Computed values

Within Boltzmann equation in r2SCAN, Pt4AsS7 (space group P2/m) (temperature: 300) is found to have a mean κ_lat at T = 300 K obtained by solving the phonon Boltzmann equation with r2SCAN force constants of 39.12 W/(m·K), a minimum over directions of the r2SCAN lattice thermal conductivity (LTC) at 300 K of 4.49 W/(m·K), a lattice thermal conductivity anisotropy κ_max/κ_min at 300 K (r2SCAN) of 17.4, a r2SCAN average phonon linewidth-to-frequency ratio at 300 K of 0.3 % and a relative coherence contribution to the lattice thermal conductivity at 300 K (BTE, r2SCAN) of 0.33 %.
Al2GeO5 (space group No. 15) (temperature: 300) was studied in Boltzmann equation in r2SCAN, where its mean κ_lat at T = 300 K obtained by solving the phonon Boltzmann equation with r2SCAN force constants equals 15.53 W/(m·K), its minimum over directions of the r2SCAN lattice thermal conductivity (LTC) at 300 K equals 14.6 W/(m·K), its κ_L,max/κ_L,min at 300 K (r2SCAN, BTE) equals 1.16, its average phonon broadening relative to mode frequency at 300 K from the BTE with the r2SCAN functional equals 1.10 % and its relative coherence contribution to the lattice thermal conductivity at 300 K (BTE, r2SCAN) equals 3.77 %.
Within Boltzmann equation in r2SCAN, Mn2Bi2La4O4Te (space group No. 139) (temperature: 300) (remark: without scattering by spins) is found to have a mean κ_lat at T = 300 K obtained by solving the phonon Boltzmann equation with r2SCAN force constants of 3.91 W/(m·K), a minimum over directions of the r2SCAN lattice thermal conductivity (LTC) at 300 K of 1.54 W/(m·K) and a lattice thermal conductivity anisotropy κ_max/κ_min at 300 K (r2SCAN) of 3.3.
aluminum orthoarsenate (space group No. 65) (temperature: 300) was studied in Boltzmann equation in r2SCAN, where its mean κ_lat at T = 300 K obtained by solving the phonon Boltzmann equation with r2SCAN force constants equals 48.94 W/(m·K), its minimum over directions of the r2SCAN lattice thermal conductivity (LTC) at 300 K equals 25.7 W/(m·K), its κ_L,max/κ_L,min at 300 K (r2SCAN, BTE) equals 2.68, its average phonon broadening relative to mode frequency at 300 K from the BTE with the r2SCAN functional equals 0.78 % and its relative coherence contribution to the lattice thermal conductivity at 300 K (BTE, r2SCAN) equals 0.70 %.
Within Boltzmann equation in r2SCAN, BeKH3 (space group No. 194) (temperature: 300) is found to have a mean κ_lat at T = 300 K obtained by solving the phonon Boltzmann equation with r2SCAN force constants of 9.79 W/(m·K), a minimum over directions of the r2SCAN lattice thermal conductivity (LTC) at 300 K of 6.60 W/(m·K), a lattice thermal conductivity anisotropy κ_max/κ_min at 300 K (r2SCAN) of 2.4, a r2SCAN average phonon linewidth-to-frequency ratio at 300 K of 6.0 % and a relative coherence contribution to the lattice thermal conductivity at 300 K (BTE, r2SCAN) of 3.00 %.
Within Boltzmann equation in r2SCAN, Mn4La2BaAs4O2 (space group No. 139) (temperature: 300) (remark: without scattering by spins) is found to have a mean κ_lat at T = 300 K obtained by solving the phonon Boltzmann equation with r2SCAN force constants of 5.88 W/(m·K), a minimum over directions of the r2SCAN lattice thermal conductivity (LTC) at 300 K of 2.62 W/(m·K) and a lattice thermal conductivity anisotropy κ_max/κ_min at 300 K (r2SCAN) of 2.9.
tin(IV) oxide (space group No. 12) (temperature: 300) was studied in Boltzmann equation in r2SCAN, where its mean κ_lat at T = 300 K obtained by solving the phonon Boltzmann equation with r2SCAN force constants equals 26.32 W/(m·K), its minimum over directions of the r2SCAN lattice thermal conductivity (LTC) at 300 K equals 16.21 W/(m·K), its lattice thermal conductivity anisotropy κ_max/κ_min at 300 K (r2SCAN) equals 2.7, its r2SCAN average phonon linewidth-to-frequency ratio at 300 K equals 0.7 % and its relative coherence contribution to the lattice thermal conductivity at 300 K (BTE, r2SCAN) equals 1.55 %. Measurements on SnO2 (P42/mnm) find a thermal conductivity of 30.3 W/(m K) (ceramic, 311 K, 98% SnO2, bulk density 6.62 g/cm3).
Within Boltzmann equation in r2SCAN+rVV10, AlSi8S (space group No. 164) (temperature: 300) is found to have a mean κ_lat at T = 300 K obtained by solving the phonon Boltzmann equation with r2SCAN force constants of 38.42 W/(m·K), a lattice contribution to the thermal conductivity along the least conducting axis at 300 K, calculated by solving the BTE with the r²SCAN functional of 4.34 W/(m·K), a κ_L,max/κ_L,min at 300 K (r2SCAN, BTE) of 12.78, an average phonon broadening relative to mode frequency at 300 K from the BTE with the r2SCAN functional of 0.42 % and a relative coherence contribution to the lattice thermal conductivity at 300 K (BTE, r2SCAN) of 0.96 %.
ordered Mg0.25Cd0.75Sb (space group No. 7) (temperature: 300) was studied in Boltzmann equation in r2SCAN+rVV10, where its mean κ_lat at T = 300 K obtained by solving the phonon Boltzmann equation with r2SCAN force constants equals 1.21 W/(m·K), its lattice contribution to the thermal conductivity along the least conducting axis at 300 K, calculated by solving the BTE with the r²SCAN functional equals 1.12 W/(m·K), its κ_L,max/κ_L,min at 300 K (r2SCAN, BTE) equals 1.21, its average phonon broadening relative to mode frequency at 300 K from the BTE with the r2SCAN functional equals 4.05 % and its relative coherence contribution to the lattice thermal conductivity at 300 K (BTE, r2SCAN) equals 10.46 %.
Y2TmO3BrCl2 (space group No. 164) (temperature: 300) was studied in Boltzmann equation in r2SCAN+D4, where its mean κ_lat at T = 300 K obtained by solving the phonon Boltzmann equation with r2SCAN force constants equals 11.58 W/(m·K), its mean phonon Γ/ω (r2SCAN+vdW, 300 K) equals 1.2 % and its relative coherence contribution to the lattice thermal conductivity at 300 K (BTE, r2SCAN) equals 1.00 %.
Within Boltzmann equation in r2SCAN, Al2AgSi2As5 (space group No. 5) (temperature: 300, grain: 50) is found to have a mean κ_lat at T = 300 K obtained by solving the phonon Boltzmann equation with r2SCAN force constants of 9.10 W/(m·K), a lattice contribution to the thermal conductivity along the least conducting axis at 300 K, calculated by solving the BTE with the r²SCAN functional of 8.70 W/(m·K), a κ_L,max/κ_L,min at 300 K (r2SCAN, BTE) of 1.08, an average phonon broadening relative to mode frequency at 300 K from the BTE with the r2SCAN functional of 0.73 %, a relative coherence contribution to the lattice thermal conductivity at 300 K (BTE, r2SCAN) of 1.18 % and a r2SCAN orientationally averaged lattice thermal conductivity κ_lat for 50 nm grains at 300 K of 2.8 W/(m·K).
Within Boltzmann equation in r2SCAN, AlLuTeO6 (space group No. 149) (temperature: 300) is found to have a mean κ_lat at T = 300 K obtained by solving the phonon Boltzmann equation with r2SCAN force constants of 12.97 W/(m·K), a minimum over directions of the r2SCAN lattice thermal conductivity (LTC) at 300 K of 11.55 W/(m·K), a lattice thermal conductivity anisotropy κ_max/κ_min at 300 K (r2SCAN) of 1.2, a r2SCAN average phonon linewidth-to-frequency ratio at 300 K of 0.8 % and a relative coherence contribution to the lattice thermal conductivity at 300 K (BTE, r2SCAN) of 1.10 %.
zinc blende aluminium nitride (temperature: 300) was studied in Boltzmann equation in r2SCAN, where its mean κ_lat at T = 300 K obtained by solving the phonon Boltzmann equation with r2SCAN force constants equals 312.84 W/(m·K), its minimum over directions of the r2SCAN lattice thermal conductivity (LTC) at 300 K equals 312.8 W/(m·K), its κ_L,max/κ_L,min at 300 K (r2SCAN, BTE) equals 1.00, its average phonon broadening relative to mode frequency at 300 K from the BTE with the r2SCAN functional equals 0.20 % and its relative coherence contribution to the lattice thermal conductivity at 300 K (BTE, r2SCAN) equals 1.00 %. As measured, AlN (P63mc) has a thermal conductivity of 285 W/(m K) (300 K).
SnGa3KP4 (space group No. 156) (temperature: 300) was studied in Boltzmann equation in r2SCAN+rVV10, where its mean κ_lat at T = 300 K obtained by solving the phonon Boltzmann equation with r2SCAN force constants equals 10.51 W/(m·K), its smallest principal value of the lattice thermal conductivity tensor at 300 K from r²SCAN with van der Waals interactions equals 3.27 W/(m·K), its lattice thermal conductivity anisotropy κ_max/κ_min at 300 K (dispersion-corrected r2SCAN) equals 4.3, its mean phonon Γ/ω (r2SCAN+vdW, 300 K) equals 0.7 % and its relative coherence contribution to the lattice thermal conductivity at 300 K (BTE, r2SCAN) equals 0.67 %.
Within Boltzmann equation in r2SCAN, delafossite copper scandium oxide (space group No. 166) (temperature: 300) is found to have a mean κ_lat at T = 300 K obtained by solving the phonon Boltzmann equation with r2SCAN force constants of 22.67 W/(m·K), a lattice contribution to the thermal conductivity along the least conducting axis at 300 K, calculated by solving the BTE with the r²SCAN functional of 19.34 W/(m·K), an average phonon broadening relative to mode frequency at 300 K from the BTE with the r2SCAN functional of 1.70 % and a relative coherence contribution to the lattice thermal conductivity at 300 K (BTE, r2SCAN) of 1.00 %.
Be2SiO4 (space group R-3) (temperature: 300) was studied in Boltzmann equation in r2SCAN, where its mean κ_lat at T = 300 K obtained by solving the phonon Boltzmann equation with r2SCAN force constants equals 63.29 W/(m·K), its lattice contribution to the thermal conductivity along the least conducting axis at 300 K, calculated by solving the BTE with the r²SCAN functional equals 52.35 W/(m·K), its κ_L,max/κ_L,min at 300 K (r2SCAN, BTE) equals 1.63, its average phonon broadening relative to mode frequency at 300 K from the BTE with the r2SCAN functional equals 0.30 % and its relative coherence contribution to the lattice thermal conductivity at 300 K (BTE, r2SCAN) equals 1.00 %.
AlNaSi7P2 (space group No. 11) (temperature: 300) was studied in Boltzmann equation in r2SCAN, where its mean κ_lat at T = 300 K obtained by solving the phonon Boltzmann equation with r2SCAN force constants equals 9.97 W/(m·K), its r2SCAN average phonon linewidth-to-frequency ratio at 300 K equals 0.7 % and its relative coherence contribution to the lattice thermal conductivity at 300 K (BTE, r2SCAN) equals 6.80 %.
SnPtO4 (space group No. 87) (temperature: 300) was studied in Boltzmann equation in r2SCAN, where its mean κ_lat at T = 300 K obtained by solving the phonon Boltzmann equation with r2SCAN force constants equals 25.66 W/(m·K), its minimum over directions of the r2SCAN lattice thermal conductivity (LTC) at 300 K equals 9.48 W/(m·K), its lattice thermal conductivity anisotropy κ_max/κ_min at 300 K (r2SCAN) equals 6.1, its r2SCAN average phonon linewidth-to-frequency ratio at 300 K equals 0.5 % and its relative coherence contribution to the lattice thermal conductivity at 300 K (BTE, r2SCAN) equals 1.00 %.
Within Boltzmann equation in r2SCAN, hafnium germanate (space group No. 141) (temperature: 300) is found to have a mean κ_lat at T = 300 K obtained by solving the phonon Boltzmann equation with r2SCAN force constants of 12.98 W/(m·K), a lattice contribution to the thermal conductivity along the least conducting axis at 300 K, calculated by solving the BTE with the r²SCAN functional of 12.28 W/(m·K), a κ_L,max/κ_L,min at 300 K (r2SCAN, BTE) of 1.17, an average phonon broadening relative to mode frequency at 300 K from the BTE with the r2SCAN functional of 1.38 % and a relative coherence contribution to the lattice thermal conductivity at 300 K (BTE, r2SCAN) of 2.85 %.
Mn3Rb2Te4 (space group No. 72) (temperature: 300) was studied in Boltzmann equation in r2SCAN+rVV10 (remark: without scattering by spins), where its mean κ_lat at T = 300 K obtained by solving the phonon Boltzmann equation with r2SCAN force constants equals 0.91 W/(m·K), its lattice contribution to the thermal conductivity along the least conducting axis at 300 K, calculated by solving the BTE with the r²SCAN functional equals 0.68 W/(m·K) and its κ_L,max/κ_L,min at 300 K (r2SCAN, BTE) equals 1.51.
Within Boltzmann equation in r2SCAN, ordered Mg0.75Zn0.25S (space group No. 215) (temperature: 300) is found to have a mean κ_lat at T = 300 K obtained by solving the phonon Boltzmann equation with r2SCAN force constants of 17.63 W/(m·K), a minimum over directions of the r2SCAN lattice thermal conductivity (LTC) at 300 K of 17.6 W/(m·K), a κ_L,max/κ_L,min at 300 K (r2SCAN, BTE) of 1.00, an average phonon broadening relative to mode frequency at 300 K from the BTE with the r2SCAN functional of 0.77 % and a relative coherence contribution to the lattice thermal conductivity at 300 K (BTE, r2SCAN) of 1.47 %.
HfBaTe3 (space group No. 62) (temperature: 300) was studied in Boltzmann equation in r2SCAN+rVV10, where its mean κ_lat at T = 300 K obtained by solving the phonon Boltzmann equation with r2SCAN force constants equals 1.16 W/(m·K), its lattice contribution to the thermal conductivity along the least conducting axis at 300 K, calculated by solving the BTE with the r²SCAN functional equals 0.92 W/(m·K), its κ_L,max/κ_L,min at 300 K (r2SCAN, BTE) equals 1.45, its average phonon broadening relative to mode frequency at 300 K from the BTE with the r2SCAN functional equals 3.12 % and its relative coherence contribution to the lattice thermal conductivity at 300 K (BTE, r2SCAN) equals 19.52 %.
aluminium antimonide (space group No. 55) (temperature: 300) was studied in Boltzmann equation in r2SCAN+rVV10, where its mean κ_lat at T = 300 K obtained by solving the phonon Boltzmann equation with r2SCAN force constants equals 18.52 W/(m·K), its smallest principal value of the lattice thermal conductivity tensor at 300 K from r²SCAN with van der Waals interactions equals 15.3 W/(m·K), its lattice thermal conductivity anisotropy κ_max/κ_min at 300 K (dispersion-corrected r2SCAN) equals 1.6, its mean phonon Γ/ω (r2SCAN+vdW, 300 K) equals 0.3 % and its relative coherence contribution to the lattice thermal conductivity at 300 K (BTE, r2SCAN) equals 0.63 %. Experiment gives AlSb (F-43m) a thermal conductivity of 60 W/(m K) (298 K, lattice part).
AlSi2C2N (space group R3m) (temperature: 300) was studied in Boltzmann equation in r2SCAN, where its mean κ_lat at T = 300 K obtained by solving the phonon Boltzmann equation with r2SCAN force constants equals 283.04 W/(m·K), its minimum over directions of the r2SCAN lattice thermal conductivity (LTC) at 300 K equals 213 W/(m·K), its κ_L,max/κ_L,min at 300 K (r2SCAN, BTE) equals 1.49, its average phonon broadening relative to mode frequency at 300 K from the BTE with the r2SCAN functional equals 0.16 % and its relative coherence contribution to the lattice thermal conductivity at 300 K (BTE, r2SCAN) equals 0.04 %.